Calculated properties

trigonal Cd4NaAs3 (P-3m1, #164) by DFT-r2SCAN → D_calc 5.81 g/cm³, cohesive energy (E_coh) 2.03 eV atom⁻¹, DOS at EF 0.00 per eV per atom
rhombohedral Pb2Pd3Te2 (R-3m, #166) by DFT-r2SCAN → D_calc 9.92 g/cm³, decomposition energy (negative if stable) 31 meV per atom, cohesive energy (E_coh) 3.59 eV atom⁻¹, DOS at EF 0.53 per eV per atom; vs experiment: Pb2Pd3Te2 (pašavaite, Pmmn): density 10.18 g/cm³ (calculated from X-ray cell)
orthorhombic TiNa2O3 (Fddd, #70) by DFT-r2SCAN → D_calc 3.66 g/cm³, decomposition energy (negative if stable) 19 meV per atom, cohesive energy (E_coh) 5.20 eV atom⁻¹; vs experiment: TiNa2O3 (phase not stated): density 3.19 g/cm³
cubic Fe2ReV (F-43m, #216) by DFT-r2SCAN → D_calc 11.33 g/cm³, decomposition energy (negative if stable) 215 meV per atom, cohesive energy (E_coh) 5.39 eV atom⁻¹, DOS at EF 0.95 per eV per atom
orthorhombic Hf2SrBaO6 (Imm2, #44) by DFT-r2SCAN → D_calc 7.95 g/cm³, decomposition energy (negative if stable) 13 meV per atom, cohesive energy (E_coh) 7.00 eV atom⁻¹
Sb2O3 (P63) by DFT-PBE → D_calc 2.55 g/cm³, decomposition energy (negative if stable) 30 meV per atom, cohesive energy (E_coh) 4.20 eV atom⁻¹; vs experiment: Sb2O3 (phase not stated): density 5.67 g/cm³ (powder, white pigment, printed as relative density), cohesive energy 4.14 eV per atom (heats of formation)
hexagonal CdLuKF6 (P-6, #174) by DFT-r2SCAN → D_calc 6.44 g/cm³, cohesive energy (E_coh) 4.73 eV atom⁻¹
alpha-quartz silicon(IV) oxide (P3221, #154) by r2SCAN+U → D_calc 2.64 g/cm³; vs experiment: density 2.65 g/cm³ (β-quartz (low-temperature, trigonal), 298 K)
monoclinic RhPdSe2Br2 (C2/m, #12) by r2SCAN+rVV10 → D_calc 6.25 g/cm³, decomposition energy (negative if stable) 4 meV per atom, cohesive energy (E_coh) 3.59 eV atom⁻¹
monoclinic Li7N2F (C2/c, #15) by DFT-PBE → D_calc 1.44 g/cm³, decomposition energy (negative if stable) 86 meV per atom, cohesive energy (E_coh) 3.10 eV atom⁻¹
rhombohedral MnCoCsO4 (R3, #146) by r2SCAN+U → D_calc 3.90 g/cm³
rhombohedral Bi3Tm2Tl5Te10 (R-3m, #166) by r2SCAN+rVV10 → D_calc 7.92 g/cm³, decomposition energy (negative if stable) 6 meV per atom
tetragonal rhenium(IV) fluoride (I4/mmm, #139) by DFT-r2SCAN → D_calc 7.07 g/cm³, cohesive energy (E_coh) 4.36 eV atom⁻¹; vs experiment: ReF4 (tetragonal): density 7.49 g/cm³ (298 K)
KLaMnWO6 (P21/m) by r2SCAN+rVV10 → D_calc 6.67 g/cm³, decomposition energy (negative if stable) -24 meV per atom, cohesive energy (E_coh) 6.17 eV atom⁻¹
rutile platinic oxide (P42/mnm, #136), NSP calculation by DFT-r2SCAN → D_calc 11.54 g/cm³, cohesive energy (E_coh) 4.37 eV atom⁻¹, DOS at EF 0.27 per eV per atom; vs experiment: PtO2 (P-3m1): density 10.2 g/cm³
orthorhombic ThCuKS3 (Cmcm, #63) by DFT-PBEsol → D_calc 4.92 g/cm³
rhombohedral Y3Na3Po2Se4 (R3m, #160) by r2SCAN+rVV10 → D_calc 5.31 g/cm³, decomposition energy (negative if stable) 31 meV per atom, cohesive energy (E_coh) 4.41 eV atom⁻¹
orthorhombic TiLi2TeO6 (Pnn2, #34) by DFT-PBE → D_calc 4.37 g/cm³, decomposition energy (negative if stable) 0 meV per atom, cohesive energy (E_coh) 4.95 eV atom⁻¹
rhombohedral CuKSe (R-3c, #167) by r2SCAN+rVV10 → D_calc 3.55 g/cm³, decomposition energy (negative if stable) 118 meV per atom, cohesive energy (E_coh) 3.28 eV atom⁻¹
monoclinic lithium manganese(III,IV) oxide (Pm, #6) by r2SCAN+U → D_calc 4.41 g/cm³; vs experiment: LiMn2O4 (spinel, Fd-3m): density 4.2 g/cm³
Fe3CoAs4 (P21/m) by DFT-r2SCAN → D_calc 7.97 g/cm³, decomposition energy (negative if stable) 63 meV per atom, cohesive energy (E_coh) 3.89 eV atom⁻¹, DOS at EF 0.26 per eV per atom
orthorhombic TaCu2RbSe4 (Ama2, #40) by DFT-r2SCAN → D_calc 5.45 g/cm³, decomposition energy (negative if stable) -13 meV per atom, cohesive energy (E_coh) 4.21 eV atom⁻¹
cubic InPtHfLi (F-43m, #216) by DFT-PBE → D_calc 11.90 g/cm³, decomposition energy (negative if stable) -17 meV per atom, cohesive energy (E_coh) 4.69 eV atom⁻¹
elpasolite AlKCs2F6 by DFT-r2SCAN → D_calc 4.25 g/cm³, decomposition energy (negative if stable) -40 meV per atom, cohesive energy (E_coh) 4.57 eV atom⁻¹
Fe2O(PO4) (C2/c) by r2SCAN+U → D_calc 4.11 g/cm³, decomposition energy (negative if stable) -13 meV per atom; vs experiment: Fe2O(PO4) (Pnma): density 4.18 g/cm³ (single crystal, direct density measurement)
orthorhombic Ir3W2B5 (Imm2, #44) by DFT-r2SCAN → D_calc 15.59 g/cm³, decomposition energy (negative if stable) -61 meV per atom, cohesive energy (E_coh) 7.20 eV atom⁻¹, DOS at EF 0.27 per eV per atom
hexagonal ZnCdZr (P63/mmc, #194) by DFT-PBEsol → D_calc 8.07 g/cm³, DOS at EF 0.76 per eV per atom
LiLa(CO3)2 (C2/c) by DFT-r2SCAN → D_calc 3.90 g/cm³, decomposition energy (negative if stable) -20 meV per atom, cohesive energy (E_coh) 6.12 eV atom⁻¹
cubic barium zirconium oxide (Pm-3m, #221) by DFT-r2SCAN → D_calc 6.18 g/cm³, decomposition energy (negative if stable) -69 meV per atom, cohesive energy (E_coh) 6.85 eV atom⁻¹; vs experiment: BaZrO3 (cubic, Pm-3m): density 6.26 g/cm³ (theoretical density)
MgZnS2 (I-42d) by DFT-r2SCAN → D_calc 3.03 g/cm³, decomposition energy (negative if stable) 26 meV per atom, cohesive energy (E_coh) 3.58 eV atom⁻¹
MnNbI4 (P2/m) by r2SCAN+U+rVV10 → D_calc 5.41 g/cm³
orthorhombic Mn2PN3 (Cmc21, #36) by r2SCAN+rVV10 → D_calc 4.65 g/cm³, decomposition energy (negative if stable) -139 meV per atom, cohesive energy (E_coh) 4.87 eV atom⁻¹